Simulation summary

Cr3MoSe8 (Pm, no. 6) by r²SCAN+rVV10 → principal EFG component V_zz at the Mo site -8.88 ×10²¹ V/m², quadrupole asymmetry parameter for molybdenum 0.47, Mo NQCC (absolute value) 4.72 MHz, highest Mo NQR frequency 1.36 MHz
MoNiPt6 (C2/m) by r2SCAN → ρλ along the worst axis 14.0 ×10⁻¹⁶ Ω m², spin polarization of the current 14 %
ZrTi2Al2 (P4/mbm, no. 127) by r2SCAN → largest spin magnetic moment in an atom-centered sphere 0.87 Bohr magnetons
RbTl3Np2Se6 (C2/m, no. 12), recoil-free γ-ray resonance absorption by neptunium-237 by r²SCAN+rVV10 → δ_IS (Np, rel. to NpAl2) 1 mm/s
Rb3Ba2RhO6 (C2/m, no. 12) by r2SCAN → Rh magnetic moment 0.94 Bohr magnetons
C16H16BrF3O2 (P21, no. 4) by r²SCAN+rVV10 → first-neighbor distance r(C–H) 1.08 Å, first-neighbor distance r(C–O) 1.20 Å, C–C nearest-neighbor distance 1.34 Å, first-neighbor distance r(C–F) 1.34 Å, first-neighbor distance r(C–Br) 1.90 Å
SrAg2SnSe4 (I222, no. 23) by r²SCAN + SOC → hole-band spin splitting 0.00 meV, coefficient α of the SOC-induced valence-band spin splitting 0.06 eV Å, spin-splitting energy ΔE (CB) 0.00 meV, conduction-band spin-splitting coefficient α 0.06 eV Å
Mg2Ni7P4 (Pmn21) by r2SCAN → Ni 3d partial density of states at the Fermi level per eV per Ni atom 0.58, P 3p partial density of states at the Fermi level per eV per P atom 0.41
ordered SrSe0.5S0.5 (R3m, no. 160) by r2SCAN → r2SCAN gap without SOC 2.78 eV
C18H12 (P21/c, no. 14) by r²SCAN+rVV10 → mean net atomic charge of C from Bader analysis -0.04 e, mean net atomic charge of H from Bader analysis 0.06 e
C13H11NO3S (P-1, no. 2) by r²SCAN+rVV10 → density-of-states mass of conduction electrons 5.8 m_e, effective conduction band density of states (300 K) 3.5e+20 cm^-3, energy separation between the two lowest conduction bands 0.00 eV, effective mass (holes) 5.1 m_e, effective hole mass for density of states calculations 3.6 m_e, N_V (300 K) 1.7e+20 cm^-3
Ti3TeSe6 (P-3m1) by r²SCAN+rVV10 → principal EFG component V_zz at the Te site -76.6 ×10²¹ V/m², quadrupole asymmetry parameter for tellurium 0.00
RbYbGaTe3 (Cmcm, no. 63) by r²SCAN+rVV10 → net magnetic moment μ 0.04 μB/atom
KNaBeH4 (P63, no. 173) by r2SCAN → Na NQCC (absolute value) 2.48 MHz, highest Na NQR frequency 1.24 MHz, principal EFG component V_zz at the Be site 0.103 ×10²¹ V/m², quadrupole asymmetry parameter for beryllium 0.00, Be NQCC (absolute value) 0.131 MHz, highest Be NQR frequency 0.066 MHz
LiMnS2 (Pnnm, no. 58) by r2SCAN → net magnetic moment μ 0.00 μB/atom
Ru5CuSi4 (P4/mmm, no. 123) by r2SCAN → C11 461 GPa, C12 159 GPa, C13 165 GPa, C33 409 GPa, C44 74.6 GPa, C66 97.2 GPa
Ba3Rh8B6 (Fmmm) by r2SCAN → reflectance at 450 nm 42 %, reflectance at 550 nm 45 %, reflectance at 633 nm 49 %, reflectance at 650 nm 49 %
PrCo4B4 (P42/n, no. 86) by r2SCAN → V/N 10.5 A^3/atom
ordered LaPdSb0.5As0.5 (P-6m2, no. 187) by r2SCAN → avg. Bader vol. (La) 22.1 Å^3, avg. Bader vol. (Pd) 22.8 Å^3, avg. Bader vol. (Sb) 28.8 Å^3, avg. Bader vol. (As) 25.6 Å^3
SnBi3Sb4 (Amm2, no. 38) by r²SCAN+rVV10 → real part ε_1 of the complex permittivity for 633 nm light -23, dielectric loss factor ε″ at 633 nm wavelength 42
MgIr2Ga (P4/mmm, no. 123) by r2SCAN → small-sphere absorption in water over the 400–700 nm range 18 μm²/μm³, small-sphere absorption in water over the 700–1350 nm range 9.5 μm²/μm³
Zr4Ru3Ir (Pmmm, no. 47) by r2SCAN → reflectance at 450 nm 47 %, reflectance at 550 nm 47 %, reflectance at 633 nm 52 %, reflectance at 650 nm 53 %
Au4SnP10 (R3m, no. 160) by r2SCAN → principal EFG component V_zz at the Sn site -9.33 ×10²¹ V/m², quadrupole asymmetry parameter for tin 0.00
Mn2PdS4 (Fd-3m, no. 227) by r2SCAN → mean net atomic charge of Mn from Bader analysis 1.32 e, mean net atomic charge of Pd from Bader analysis 0.34 e, mean net atomic charge of S from Bader analysis -0.74 e